Calculated properties

r²SCAN predicts that tetragonal Ag1 Co1 Zn2 (space group #123) (-1% biaxial strain in the (001) plane) (remark: doubtful) has a density of states within about 0.2 eV of the Fermi level of 0.512 states/eV per atom.
GGA-PBEsol gives a two-dimensional (2D) nanosheet of Mo1 Se2 a density of states within about 0.2 eV of the Fermi level of 0.367 states/eV per atom.